Calculations on an interstitial B atom in beta-MoSi2 in P6_222 (μ_i = μ_i(pure element) for every species) with HSE06 hybrid DFT (remark: an unsure finite-size correction; a lower state may be missing; not checked against measurements) yield a formation energy with Fermi level in mid gap of 4.02 eV, a most stable charge with Fermi level in mid gap of 3 e, a formation energy with Fermi level at valence band top (charge +3) of 3.21 eV, a formation energy with Fermi level at valence band top (charge +2) of 3.54 eV, a formation energy with Fermi level at valence band top (charge +1) of 3.91 eV and a formation energy with Fermi level at valence band top (charge -1) of 4.84 eV.

Calculations on substitutional Pt on the Cu site in cubic Cu2O in Pn-3m (μ_i = μ_i(pure element) for every species) with rev-vdW-DF2 with HSE06 band edges (remark: not checked against measurements) yield a formation energy with Fermi level in mid gap of 1.07 eV and a most stable charge with Fermi level in mid gap of 0.00 e.